| compound | space group | case | theory | remark | result |
|---|---|---|---|---|---|
| low-temperature Al<sub>11</sub>Mn<sub>4</sub> | - | Zn at the Al position (site 3 of 6), 1 out of 22 | GGA-PBEsol | - | unit cell dimension a 4.981 Å; b lattice parameter 5.008 Å; c 8.695 Å; average nearest-neighbor distance at the 12-coordinate dopant site 2.700 Å; change in average atomic volume 0.021 % |
| NbTiSrBaO<sub>6</sub> | Pmmm | - | PBEsol+U | doubtful: it includes the strain energy of another functional's geometry | ΔE<sub>mix</sub> vs. P4/mmm Sr<sub>2</sub>TiNbO<sub>6</sub> and P4/mmm Ba<sub>2</sub>TiNbO<sub>6</sub> 1.083 meV atom⁻¹ |